formula, system, method, remark, relative TS energy ΔE_TS (w.r.t. the gas-phase reactant and guest-free glass) [eV], reaction barrier measured from the molecule's most stable state beside the bond [eV]
amorphous hydrogenated silicon carbide (a-SiC:H) containing 42 at.% hydrogen (Si40C44H60 model), "reaction Si-H + HCl → Si-Cl + H2 of one molecule with one Si-H bond, for one representative 1.48 Å bond, attacked Si with Si–H 1.48 Å and Si–C 1.85, 1.87 and 1.89 Å, leaving H bonded to 1 Si", r²SCAN+rVV10, "barely checked against measurements; the glass is a bond-switching model; probably about 0.2 eV too low, to judge by coupled cluster on molecules", 1.69, 1.64